| Formula | Symmetry | System | Method | Result |
|---|---|---|---|---|
| Hf3As2S3 | P-62m | neutral As vacancy, 24-atom cell, from the pure elements | DFT (PBE) | defect formation enthalpy ΔHf 1.6 eV |
| Heusler LiPd2Ge(110) | Fm-3m, No. 225 | 4.2-Å-thick slab | WC | near-Fermi-level density of states (DOS, window half-width ≈ 0.2 eV) 0.433 states/eV per atom |